Formula & System & Method & Remark & Change in transition-state energy from the clean surface, with both energies relative to the gas [eV] \\
\hline
the reaction MoO2(acac)2* → MoO(acac)2* + O* on Mo(110) precovered with 24.0 B per nm² & 1.75 nm² cell, acac: acetylacetonate & r2SCAN+rVV10//rev-vdW-DF2 & the same calculation in rev-vdW-DF2 missed its lab check on clean surfaces' barriers; the barrier may be too high, as the path starts above the reactants' lowest state; the search may have missed a lower arrangement of the layer; it binds differently on the clean surface & 4.73 \\
reaction Ru(acac)2(CO)2* + H* → Ru(acac)(CO)2* + Hacac* on Ru(0001) precovered with 7.5 H per nm² & 1.59 nm² cell, Hacac: acetylacetone (enol), acac: acetylacetonate & RPBE//rev-vdW-DF2 & only an estimate, as no saddle converged; the clean surface's cell may differ in width; the clean surface's value is doubtful & 1.13 \\
CH$_3$CH$_2$OH* → CH$_2$CH$_2$OH* + H* on Ir(111) already carrying 2.9 × 10¹⁴ CH$_2$CHCH$_2$/cm² & 1.03 nm² cell & optB88-vdW//rev-vdW-DF2 & the same calculation in rev-vdW-DF2 missed its lab check on clean surfaces' barriers; it binds differently on the clean surface & 0.50 \\
CH$_3$CH$_2$I* → CH$_2$CH$_2$I* + H* on acac-precovered Rh(111) (1.9 acac/nm²) & 1.57 nm² cell, acac: acetylacetonate & r2SCAN+rVV10//rev-vdW-DF2 & the same calculation in rev-vdW-DF2 missed its lab check on clean surfaces' barriers; the slab's lower magnetic state isn't used; the clean surface's cell may differ in width & 0.91 \\